Task: estimate the r²SCAN+rVV10 result for the removal of one surface atom as SiF4(g) on initially clean, siloxane-terminated α-quartz SiO2(0001) surface after adsorption of 2.8 HF molecules per nm² (1.44 nm² cell) (remark: not checked against measurements; a rebuilt layer, which a real surface needn't reach; an upper bound).
Answer: ΔE_rem (minimum over sites found, any ligands supplied by the surface) 6.35 eV

Task: estimate the r²SCAN result for a Ga atom (bonded to 4 O; 2.84 Å from the defect) at interstitial H (charge +1; as a hydroxyl; nearest metals Ga at 2.3 Å, Ga at 2.4 Å, Ga at 2.7 Å, Ga at 2.8 Å and In at 2.9 Å) in amorphous InGaO_x (In/Ga = 1/1) (remark: not checked against measurements; a learned potential made the glass; without the cell's charged background, about 0.2 eV higher per unit of positive charge; with the core hole its sign may differ).
Answer: initial-state Ga 1s core-level shift (CLS) from the mean Ga binding energy in the defect-free film -0.14 eV and initial-state Ga 1s core-level shift (CLS) from the same atom's binding energy in the pristine structure 0.24 eV

Q: What does rev-vdW-DF2//r²SCAN+rVV10 give for the fluorinated monoclinic ZrO2(001) surface bearing 7.5 bridging F/nm², after 1.9 O/nm² were each substituted by 2 F (1.07 nm² cell) (remark: a rebuilt layer, which a real surface needn't reach)?
A: The vacuum level offset between the modified and unmodified surfaces (modified minus unmodified), referenced to the bulk-like region of the slab is 0.60 eV.

Q: What does r²SCAN-D4/SMD//B3LYP-D4 with 12 explicit outer waters give for the reaction [Rh(H2O)6]³⁺ + C2H3N3 ⇌ [Rh(C2H3N3)(H2O)5]³⁺ + H2O in aqueous solution (ligand, in any protonation state: 1,2,4-triazole) (remark: the same calculation in ωB97M-V/SMD missed its lab check; the method's mean absolute error on like measurements is 2.9 log units)?
A: The common logarithm of the equilibrium binding constant at 25 °C is 10.4.

Q: What does LAK on r²SCAN geometries give for a Ga atom (bonded to 4 O; 3.97 Å from the defect) at interstitial H (charge -1; as a hydroxyl; nearest metals Ga at 2.5 Å, Zn at 2.6 Å, Ga at 2.7 Å, Zn at 2.8 Å and Ga at 3.0 Å) in amorphous GaZnO_x (Ga/Zn = 5/1) (remark: such values missed their lab check; a learned potential made the glass; metals trap two of the electrons)?
A: The C_Q(⁷¹Ga) is 29.0 MHz.

Q: What does r²SCAN-D4//ωB97X-D3(BJ) give for the gas-phase reaction MoH2Cp2 + Si(CH3)(OSiH3)3 → MoH2(CH3)Cp + Si(OSiH3)3(cyclo[CHCHCHCHCH]) (second reactant: a molecular model of a methyl; surface modeled: a low-k organosilicate) (remark: not checked against measurements)?
A: The ΔH_rxn at 298 K is 295.8 kJ mol⁻¹.

Task: estimate the r²SCAN result for an O atom (bonded to 1 Ga and 3 Zn; to 1 Ga and 2 Zn without the defect; 3.15 Å from the defect) at interstitial H (charge -1; as a hydroxyl; nearest metals Zn at 2.2 Å, Zn at 2.4 Å, Zn at 2.4 Å, Zn at 2.4 Å and Zn at 2.8 Å) in amorphous GaZnO_x (Ga/Zn = 1/5) (remark: such values missed their lab check; a learned potential made the glass; it may ionize in a larger cell; metals trap two of the electrons, and in HSE06 such forms are almost never as stable as charge +1; includes a lasting rearrangement of the glass).
Answer: ¹⁷O QCC (C_Q) 3.24 MHz and asymmetry parameter η of the electric field gradient tensor 0.76

Q: What does LAK on r²SCAN geometries give for an O atom (bonded to 2 Ga and 1 Zn; 3.85 Å from the defect) at an O vacancy with one H 4.3 Å away (charge -1; as H on metal; the missing O was bonded to 2 In and 2 Zn; the metals nearest to the vacant site are In at 1.7 Å, Zn at 1.9 Å, Zn at 2.0 Å, Zn at 2.6 Å and Zn at 3.3 Å) in amorphous In-Ga-Zn-O (In:Ga:Zn = 1:1:2) (remark: such values missed their lab check; a learned potential made the glass; it may ionize in a larger cell; metals trap two of the electrons, and in HSE06 such forms are almost never as stable as charge +1; includes a lasting rearrangement of the glass)?
A: The ¹⁷O QCC (C_Q) is -4.08 MHz.